NaInSe$_2$ (#122) (at the lattice parameters of NaGaSe$_2$) was studied in PBEsol (remark: without LO-TO splitting), where its ω$_{max}$(Γ) equals 254 1/cm.
Ca$_2$HgPb (#225) (at the lattice parameters of Ca$_2$HgGe) was studied in LDA (remark: without LO-TO splitting), where its ω$_{max}$(Γ) equals 211 1/cm.